Within ωB97X-D3(BJ), gaseous SiFCl3⁻ (doublet, anion of: trichlorofluorosilane) is found to have a ∠(Cl–Si–F)_max of 103 deg.